First-principles data

an O vacancy with added F near the interface of monoclinic HfO2(001) on amorphous SiO2, 1.5 Å into the monoclinic HfO2 from interface 1 by TASK (remark: one site in one model; the same calculation in HSE06 missed its lab check) => transition level above valence band of monoclinic HfO2 (+1/-1) 4.68 eV